Task: estimate the CCSD(T) with a fixed core hole on r2SCAN+rVV10 geometries result for a C atom (bonded to 3 H and S) of gaseous methanethiol (MeSH) (free molecule).
Answer: carbon 1s core-electron binding energy shift (ΔCEBE) from C bonded to 4 H in gaseous CH4 0.66 eV

Task: estimate the PBEsol ΔSCF on r2SCAN+rVV10 geometries result for a C atom (in C4H10AlO; bonded to 3 H and C; one of 2 alike) of the adsorbed product of the step AlMe2(OiPr) → AlMe(OiPr)* + Me* on clean Ge(100)-p(2×2) with buckled dimers (θ = 0.78 nm⁻²) (remark: not checked against measurements; the product may have lower forms).
Answer: C 1s ΔBE relative to C bound to 3 H and C in gas-phase DMAI -0.45 eV

Task: estimate the PBEsol ΔSCF on r2SCAN+rVV10 geometries result for a C atom (in C4H13AlN; bonded to 3 H and N; one of 2 alike) of the adsorbed product of the step O-H* + AlH3(NEtMe2) → O-AlH2(NEtMe2)* + H2 on hydroxyl-covered (0001) face of alpha-Al2O3 bearing 15.3 bridged OH groups per square nanometre (θ = 0.73 nm⁻²) (remark: not checked against measurements; the product may have lower forms).
Answer: core-level C 1s binding-energy shift (relative to C bonded to 3 H and N in gaseous AlH3(NEtMe2)) -1.84 eV

Task: estimate the PBEsol ΔSCF on r2SCAN+rVV10 geometries result for a C atom (in C12H29N3Ta; bonded to 3 H and C; C-C 1.52 Å; one of 6 alike) of reacted Ta(NtBu)(NEt2)3 (split into C12H29N3Ta (on O and Zr) and C4H10N (on Zr)) on clean monoclinic ZrO2(-111) surface (θ = 0.56 nm⁻²) (remark: not checked against measurements; other products may be lower).
Answer: core-level C 1s binding-energy shift (relative to C bonded to 3 H and C in gaseous Ta(NtBu)(NEt2)3, a mean over 9 such atoms) 0.42 eV

Q: What does r2SCAN ΔSCF on r2SCAN+rVV10 geometries give for a C atom (bonded to 3 F and C; one of 2 alike) of intact adsorbed hexafluoroacetylacetone (enol) on hydroxylated monoclinic HfO2(-111), with 2.3 terminal OH, 2.3 bridging OH and 2.3 H2O per nm² (coverage 0.76 per nm²) (remark: not checked against measurements; at best metastable, as a reacted form is lower; a bond of the surface opens)?
A: The carbon 1s core-level shift relative to C bonded to 3 F and C in hexafluoroacetylacetone vapour, averaged over 2 such atoms is -2.14 eV, the initial-state part of the C 1s shift (relative to C bonded to 3 F and C in gaseous Hhfac, a mean over 2 such atoms) is -0.87 eV and the final-state (screening) part of the C 1s shift (relative to C bonded to 3 F and C in gaseous Hhfac, a mean over 2 such atoms) is -1.27 eV.

Task: estimate the HSE06 ΔSCF on r2SCAN+rVV10 geometries result for a C atom (bonded to O and 2 C, and to Ge of the surface) of intact adsorbed acetylacetone (enol) on Si0.5Ge0.5(100)-p(2×2) (clean, asymmetric-dimer model) (θ = 0.82 nm⁻²) (remark: not checked against measurements; one random arrangement of the alloy).
Answer: ΔEb(C 1s) relative to the C site in an isolated Hacac molecule bonded to O and 2 C (non-H neighbors at 1.25, 1.43 and 1.50 Å) -2.56 eV

Q: What does PBEsol ΔSCF on r2SCAN+rVV10 geometries give for a C atom (bonded to 2 H and C, and to N of the surface) of intact adsorbed C2H4 on clean (10-10) surface of GaN (θ = 1.01 nm⁻²) (remark: not checked against measurements)?
A: The C 1s binding energy minus that of C bonded to 2 H and C in gaseous C2H4 is -0.62 eV.

Task: estimate the PBEsol ΔSCF on r2SCAN+rVV10 geometries result for a C atom (in C2H6N; bonded to 3 H and N; one of 2 alike) of the adsorbed product of the step Ti(NMe2)4 → Ti(NMe2)3* + NMe2* on bare Cu(100) (coverage 0.99 per nm²) (remark: not checked against measurements; the product may have lower forms).
Answer: core-level C 1s binding-energy shift (relative to C bonded to 3 H and N in gaseous Ti(NMe2)4, a mean over 8 such atoms, after adding the adsorbate-free surface's work function) -0.96 eV

Q: What does PBEsol ΔSCF on r2SCAN+rVV10 geometries give for a C atom (in C6H18N3Zr; bonded to 2 H, N and C; one of 2 alike) of the adsorbed product of the step O-Zr(NEtMe)3* + NH3 → O-Zr(NH2)(NEtMe)2* + HNEtMe (earlier: Zr(NEtMe)4 binds at O-H and loses NEtMe as HNEtMe) on α-cristobalite SiO2(101) surface with 4.9 single silanol groups per nm² (θ = 0.61 nm⁻²) (remark: not checked against measurements; the product may have lower forms)?
A: The C 1s core-electron binding-energy shift referenced to the C with 2 H, N and C neighbours in gas-phase TEMAZr is -0.10 eV.

Task: estimate the RPBE ΔSCF on r2SCAN+rVV10 geometries result for a C atom (in CH3O; bonded to 3 H and O) of reacted Si(nPr)(OMe)3 (split into C5H13O2Si (on Mo) and CH3O (on Mo)) on bare Mo(110) (coverage 0.65 per nm²) (remark: not checked against measurements; other products may be lower).
Answer: core-level C 1s binding-energy shift (relative to C bonded to 3 H and O in gaseous Si(nPr)(OMe)3, a mean over 3 such atoms, after adding the adsorbate-free surface's work function) -1.50 eV

Q: What does HSE06 ΔSCF on r2SCAN geometries give for the (F_i + Si_C) complex in 4H-carborundum (4H polytype, charge +1, on the C site with 4 Si at 1.89 Å, atom: C with 5 Si at 1.92 to 2.38 Å, 4.0 Å from the defect) (remark: such values missed their lab check)?
A: The C 1s binding energy shift with respect to the corresponding site in the pristine bulk is 0.77 eV and the ΔEB(C 1s) relative to the perfect-crystal C site average is 0.79 eV.

Q: What does CCSD(T) with a fixed core hole on r2SCAN+rVV10 geometries give for a C atom (bonded to 3 H and Si; one of 3 alike) of gaseous fluorotrimethylsilane (SiMe3F) (free molecule)?
A: The carbon 1s core-electron binding energy shift (ΔCEBE) from C bonded to 4 H in gaseous CH4 is -0.72 eV.

Task: estimate the r2SCAN ΔSCF on r2SCAN+rVV10 geometries result for a C atom (in a molecule with no bond to the surface; bonded to 2 H, C and Si) of intact adsorbed Si(nPr)(OMe)3 on NH2/NH-terminated β-Si3N4(0001) with 6.0 NH2 nm⁻² and 6.0 NH nm⁻² (θ = 0.67 nm⁻²) (remark: not checked against measurements).
Answer: core-level C 1s binding-energy shift (relative to C bonded to 2 H, C and Si in gaseous Si(nPr)(OMe)3) -0.79 eV, initial-state part of the C 1s shift (relative to C bonded to 2 H, C and Si in gaseous Si(nPr)(OMe)3) 0.09 eV and final-state (screening) part of the C 1s shift (relative to C bonded to 2 H, C and Si in gaseous Si(nPr)(OMe)3) -0.88 eV

Task: estimate the RPBE ΔSCF on r2SCAN+rVV10 geometries result for a C atom (bonded to H, 2 C and Pt) of intact adsorbed Pt(MeCp)Me3 on adsorbate-free Co (0001) facet (θ = 1.19 nm⁻²) (remark: not checked against measurements; at best metastable, as a reacted form is lower).
Answer: core-level C 1s binding-energy shift (relative to C bonded to H, 2 C and Pt in gaseous Pt(MeCp)Me3, 1.43, 1.43 and 2.33 Å from its heavy neighbours, after adding the adsorbate-free surface's work function) -0.35 eV

Q: What does PBEsol ΔSCF on r2SCAN+rVV10 geometries give for a C atom (bonded to 3 H and N; C-N 1.44 Å; one of 2 alike) of intact adsorbed Hf(NMe2)4 on hydroxylated MgO(111), with 13.1 bridging OH per nm² (coverage 1.09 per nm²) (remark: not checked against measurements)?
A: The core-level shift of C 1s, referenced to C bonded to 3 H and N in isolated Hf(NMe2)4, mean of 8 such atoms is -2.37 eV.

Q: What does HSE06 ΔSCF give for a C atom (bonded to 3 Si at 1.78 to 1.79 Å; 2.1 Å from the defect's centre; 3.5 Å into the 4H-SiC from the interface) at a Si vacancy (charge -3; spin moment 1 μB; 5.3 Å into the 4H-SiC from the interface) in a stack of SiO2 on a 4H-SiC(11-20) substrate (remark: atoms' shifts narrowly missed their lab check; one small model of the interface; the mean of any spin-split line)?
A: The ΔEB(C 1s) relative to the mean EB inside the 4H-SiC without the defect is -3.01 eV.